DFT results

## In₃PAs₂ (Pmm2)
SevenNet-l3i5 (machine-learned potential) results
formation energy from the elements: -0.24 eV/atom

## Fe₂CoPd(1 1 0) surface (P4/mmm), 3.8 Å film
PBE results
remark: doubtful
spin polarisation of the electronic states near the Fermi level: -62.16 %

## RuNi(101̄0) surface (R3̄m), 3.8 Å film
PBE results
E_surf: 2.55 J/m²

## ordered AlP₀.₂₅As₀.₇₅(0 1 0) surface (Cm), 9.9 Å film
PBE0@PBE results
computed direct band gap: 3.208 eV

## Fe₂Pt₃Ni₃ (Pmm2), neutral missing Fe atom (site 1 of 2), 32-atom cell
PBEsol results
mean radial displacement of the defect's first coordination shell (positive outward): -0.003 Å
maximum change in position of a host atom: 0.026 Å

## Mo2SSe3 (P3m1), neutral Mo vacancy (next to 3 S and 3 Se), 24-atom cell, from the pure elements
rev-vdW-DF2 results
remark: doubtful: it includes the strain energy of another functional's geometry
defect formation enthalpy ΔHf: 5.59 eV

## Si2CGe (P3m1)
r2SCAN results
length of lattice vector a: 3.450 Å
c: 5.899 Å

## tetragonal hafnium oxide(1 0 0) surface, 19.5 Å film
PW91 results
computed VBM–CBM gap: 3.72 eV
experiment: bulk HfO2 (monoclinic, P21/c): band gap = 5.7 eV

## 2H-BaMnO3 (P63/mmc), (11-20) surface, 8.6 Å film
PBEsol results
remark: not the ground state
maximum site-projected spin moment: 2.603 μ_B

## B1 silver chloride, neutral interstitial Ag, 32-atom cell, Ag-rich
PBE results
defect formation enthalpy ΔHf: 1.65 eV

## Pd₂In₃(0001) surface (P3̄m1), 11.3 Å film
PBE results
average DOS within approximately ±0.2 eV of the Fermi level: 0.527 states/eV per atom

## Ta₂NbCN₂(0 1 0) surface (Amm2), 18.2 Å film
LDA results
mean NN distance: 2.059 Å
distance between the top and bottom atomic planes of the slab: 17.24 Å
separation of the closest pair of atoms: 1.969 Å

## YCo₂Ge₂(1 0 0) surface (I4/mmm), 5.9 Å film
PBEsol results
mean NN distance: 2.408 Å
distance between the top and bottom atomic planes of the slab: 4.160 Å
separation of the closest pair of atoms: 2.227 Å

## ZrTi3N4 (Pm-3m), neutral N vacancy (next to 6 Ti), 32-atom cell, from the pure elements
MACE-MPA-0 (machine-learned potential) results
defect formation enthalpy ΔHf: 2.16 eV

## NiCuAl₂(1 1 0) surface (P4/mmm), 10.2 Å film
PBEsol results
average DOS within approximately ±0.2 eV of the Fermi level: 0.339 states/eV per atom

## CdAlInTe₄ (I4̄)
PET-OMat-S+D3(BJ) (machine-learned potential) results
mean atomic volume: 33.0 Å³ per atom